Simulation summary

PBE run on CrMnSe2(10-10) surface in P-3m1, No. 164, 9.9 Å slab (remark: not the ground state) finished: N(E) within ~0.2 eV of E_F = 0.567 states/eV per atom, spin polarization near the Fermi level = 4.93 %, maximum spin magnetic moment on a single atom = 3.996 μB
rev-vdW-DF2 run on η-AuSn4(001) surface in Ccce, No. 68, 10.0 Å slab (remark: doubtful) finished: N(E) within ~0.2 eV of E_F = 0.469 states/eV per atom
PBE run on PdCoO2 delafossite(11-20) surface, 4.3 Å slab finished: N(E) within ~0.2 eV of E_F = 0.893 states/eV per atom
PBEsol run on NbGeSb in P4/nmm, (100) surface, 9.2 Å film finished: N(E) within ~0.2 eV of E_F = 0.667 states/eV per atom
RPBE run on metallic silver(111) surface, 7.2 Å slab finished: N(E) within ~0.2 eV of E_F = 0.308 states/eV per atom
PBE run on titanium(III) nitride(001) surface, 10.6 Å slab finished: N(E) within ~0.2 eV of E_F = 0.436 states/eV per atom
r2SCAN+rVV10 run on Ti2NbN3(001) surface in I4/mmm, No. 139, 12.8 Å slab finished: N(E) within ~0.2 eV of E_F = 0.480 states/eV per atom
r2SCAN run on TiMo in Cmmm, No. 65 finished: N(E) within ~0.2 eV of E_F = 1.125 states/eV per atom, average electron speed at the Fermi level = 4.563 10⁵ m/s
PBE run on AgCuNiSn in F-43m, No. 216 finished: N(E) within ~0.2 eV of E_F = 0.416 states/eV per atom, average electron speed at the Fermi level = 8.023 10⁵ m/s, Hill-averaged shear modulus G_H = 25.80 GPa, Hill Young's modulus E_H = 72.05 GPa, elastic constant C11 = 124.2 GPa, elastic constant C12 = 111.3 GPa
PBEsol run on Si5C(100) surface in Imm2, No. 44, 5.3 Å slab finished: N(E) within ~0.2 eV of E_F = 0.548 states/eV per atom
r2SCAN+SOC run on RuPdZnPb in P4mm, No. 99 finished: N(E) within ~0.2 eV of E_F = 0.403 states/eV per atom, average electron speed at the Fermi level = 4.948 10⁵ m/s
r2SCAN run on TiSnSe4 in P2/m, sheet, 2 layers finished: N(E) within ~0.2 eV of E_F = 0.193 states/eV per atom